CuInTe2 (I-42d), Mo substituting for In, 1 in 8 / DFT (PBEsol) / net spin moment of the cell 1 μB / largest spin moment on one atom 0.749 μB
GaIn₆Sn₂ (C2/m), (1 0 0) surface, 12.4 Å film / mBEEF (remark: doubtful: it includes the strain energy of another functional's geometry) / surface energy 0.39 J/m2
Cl₆NbRb₂ (Fm-3m) / r²SCAN+SOC (remark: doubtful: the average over energy may be far from the value at the Fermi level itself, and can even change the other way) / density of states within about 0.4 eV of the Fermi level 0.785 states/eV per atom
Al₅As₆Ga₃Sb₂ (Cm) / MACE-MPA-0 (machine-learned potential) / energy of formation -0.35 eV/atom